Computed values

[GGA-PBEsol] MgN4SiY2 in #121: θ_D from elastic constants = 377.9 K
[GGA-PBEsol] BBaCuSe3 in #12: m_e* = 0.34 m0
[GGA-PBEsol] In3LaPt in #107, biaxially strained by +2% in the (001) plane, cell otherwise fixed: average DOS within approximately ±0.2 eV of the Fermi level = 0.508 states/eV per atom
[rVV10] Al2Br6Pb in #146: c13 = 6.12 GPa, c33 = 23.26 GPa, c44 = 4.56 GPa, ν (Hill average) = 0.301
[GGA-PBEsol] Y2Cu2Te in P-6m2 (remark: without LO-TO splitting): ω_max(Γ) = 244 1/cm
[TASK] CuNiSb2Sr2 in #187, biaxially strained by +2.4% in the (0001) plane, cell otherwise fixed: average DOS within approximately ±0.2 eV of the Fermi level = 0.598 states/eV per atom
[BEEF-vdW] CrFeTa2 in #123: atomic volume = 14.6 Å^3/atom
[r²SCAN] C2GeNb4Zn in #187: intrinsic resistivity at 300 K = 83.8 μΩ-cm
[r²SCAN] Cu4LaRh2 in #139: phonon contribution to the basal-plane electrical resistivity at room temperature = 48.79 μΩ-cm, c-axis ρ_e-ph at room temperature = 34.50 μΩ-cm, dimensionless electron–phonon coupling λ_el-ph = 0.545, mean free path l_e of conduction electrons at room temperature = 2.918 nm
[MACE-MPA-0 (machine-learned potential)] Rh2Al3 in I4/mmm: atomic volume = 13.8 Å^3/atom
[PET-OMat-S (machine-learned potential)] Ni6SnTa in #123, biaxially strained by +2% in the (110) plane, cell otherwise fixed: wavenumber of the lowest-lying optical phonon at the Brillouin zone centre (negative if imaginary) = 98.90 1/cm
[PET-OMat-S (machine-learned potential)] Rh2Pd3 in I4/mmm: ΔE_f = 0.07 eV atom⁻¹
[GGA-PBEsol] MnCo7 in Fm-3m: c44 = 164.2 GPa, largest single-site spin moment (m_max) = 1.848 μ_B, ν (Hill average) = 0.253, polycrystalline longitudinal sound velocity = 6.087 km/s, S-wave velocity of the polycrystalline material = 3.500 km/s, θ_D from elastic constants = 530.1 K
[DFT-LDA] HfZr2S2Se2Te2 in Cm, +1.2% biaxial strain in the (001) plane: average DOS within approximately ±0.2 eV of the Fermi level = 0.153 states/eV per atom
[DFT-LDA] AgAl2CuS4 in #121: atomic volume = 18.8 Å^3/atom
[r²SCAN] As2Cu2GeSiZr2 in #115: phonon contribution to the basal-plane electrical resistivity at room temperature = 13.46 μΩ-cm, c-axis ρ_e-ph at room temperature = 48.81 μΩ-cm, dimensionless electron–phonon coupling λ_el-ph = 0.166, mean free path l_e of conduction electrons at room temperature = 19.76 nm